At the HSE12s level, mitrofanovite Pt3Te4 shows a density of states within about 0.4 eV of the Fermi level of 0.282 states/eV per atom.